Simulation summary

HfMgO3 (P4mm), cell parameters taken from MgTiO3 / PBEsol / mean electron mass 0.38 electron masses
AsGa2P (P3m1), [11-20], [1-100] shear strain component = +4.5% / PBEsol+D3 / mean electron mass 0.15 electron masses
h-BN, [1-100], [11-20] shear strain component = +5.4% / GFN1-xTB (tight binding) / mean electron mass 0.72 electron masses
Ge3N8Si3 (Cc), +1% biaxial strain parallel to (100) / PBE / mean electron mass 0.36 electron masses
InN5Sc2Y2 (R3m) / LAK / mean electron mass 0.41 electron masses
Sb2Te3, sheet / revPBE / mean electron mass 0.10 electron masses
MnO8Sr3V (R3m), +3% biaxial strain in (0001), no Poisson relaxation / LDA+U / mean electron mass 1.76 electron masses
Mg5ZnO6 (Cmmm), at 5 GPa / optB88-vdW / mean electron mass 0.33 electron masses
β-N4Si3, +1.6% [0001] uniaxial strain / GLLB-SC / mean electron mass 0.41 electron masses [measured: N4Si3 (amorphous): electron mass 0.5 m_e (film, approximate value)]
AlAsGaSb (R3m) / PBE+D3(BJ) / mean electron mass 0.08 electron masses
NaTlZn2F6 (Pmm2), at 7.5 GPa / WC / mean electron mass 0.58 electron masses
zincblende GaN (F-43m), pressure: 3 GPa / WC / mean electron mass 0.16 electron masses [measured: GaN (zincblende, F-43m) at ambient pressure: electron mass 0.15 m_e]
FLi, -0.8% [001] uniaxial strain / PBEsol / mean electron mass 0.90 electron masses
MgS (P63mc), +2% biaxial strain in the (0001) plane / PBE+D3(BJ) / mean electron mass 0.26 electron masses
Ca2HfO6Sn (Fm-3m) / PBEsol / mean electron mass 0.36 electron masses
ScYO3 (R3c) / PBE (remark: doubtful) / mean electron mass 2.12 electron masses